Simulation summary

At the HSE level, delafossite YCuO2 (R-3m) (under biaxial strain of +2% in the (0001) plane) shows a computed min. direct gap of 4.015 eV, a harmonic average of the effective mass of holes over crystal directions of 2.588 m₀, a strain energy per atom of 7.069 meV per atom and a ⟨σ_∥⟩ (tension positive) of 3.911 GPa.

At the HSE level, CdGaSbTe (R3m) shows a computed min. direct gap of 0.597 eV.